Within r2SCAN+rVV10, the band of the bend of OH bonded to two Zn (mixed with the bend of OH bonded to Ga; the higher in wavenumber of 2 such; one mode per cell) at the reacting site before the step O-H* + O-SiH2(NEt2)* → (O)2SiH2* + HNEt2 (earlier: SiH2(NEt2)2 binds at O-H and loses NEt2 as HNEt2) on a-InGaZnO4 surface at a coverage of 6.9 OH/nm² (1.2 nm² cell) (remark: not checked against measurements; one small patch, and a learned potential made the glass) is found to have an infrared intensity per cell for polarization perpendicular to the surface of 4.4 km/mol.
Within r2SCAN+rVV10, the band of the bend of OH bonded to Hf and Si (one mode per cell) at the reacting site before the step O-HfCl3* + MeNH2 → O-HfCl2(NHMe)* + HCl (earlier: HfCl4 binds at O-H and loses Cl as HCl) on α-cristobalite SiO2(101) surface with 4.9 single silanol groups per nm² (1.6 nm² cell) (remark: not checked against measurements) is found to have an infrared intensity per cell for polarization perpendicular to the surface of 140 km/mol.